We ran r²SCAN on an ordered AgIn0.75Ga0.25Se2O8(20-1) slab in C2/m and found that its surface energy per unit area is 0.3 J/m².

We ran r²SCAN+D4 on the (0001) surface of 1T-TaTe2 in P-3m1 and found that its surface energy per unit area is 0.1 J/m².

We ran r²SCAN on a Cu2 Ni3 Tb1(10-11) slab in P6/mmm (spin-paired calculation) and found that its surface energy per unit area is 2.0 J/m².

We ran r²SCAN on the (021) surface of Sr8Ga8O19 in Cm (remark: may be polar) and found that its surface energy per unit area is 1.2 J/m².

We ran r²SCAN on an Au3 Sb4 Sm3(100) slab in I-43d and found that its surface energy per unit area is 1.1 J/m².

We ran r²SCAN on an ordered Hg0.5Zn0.5GeAs2(110) slab in I-4 and found that its surface energy per unit area is 0.6 J/m².

We ran r²SCAN+rVV10 on the (112) surface of Sc3CoC4 in Immm and found that its surface energy per unit area is 1.9 J/m².

When a Ni9 O10(10-3) slab in P-1 is calculated with r²SCAN, the surface energy per unit area is 1.0 J/m².

When a C4 Ir1 Sc3(110) slab in C2/m is calculated with r²SCAN, the surface energy per unit area is 1.6 J/m².

We ran r²SCAN on the (132) surface of Nb3Mo2Ru in Cmmm and found that its surface energy per unit area is 2.8 J/m².

When a Ge2 Ir2 Sr1(103) slab in I4/mmm is calculated with GGA-PBEsol, the surface energy per unit area is 1.3 J/m².

When a Fe2 Mg1 O24 P6 Sn1 Ti2(0001) slab in R3 is calculated with r²SCAN+U, the surface energy per unit area is 0.5 J/m².

When a Ca2 Ga3(011) slab in Fdd2 is calculated with r²SCAN, the surface energy per unit area is 0.9 J/m².

We ran r²SCAN on an Ir1 La2 O6(10-1) slab in P21/c and found that its surface energy per unit area is 0.9 J/m².

When a Bi1 Te2(31-2) slab in C2/m is calculated with r²SCAN+rVV10, the surface energy per unit area is 0.4 J/m².

When a half-Heusler ScPtSb(210) slab is calculated with r²SCAN, the surface energy per unit area is 1.5 J/m².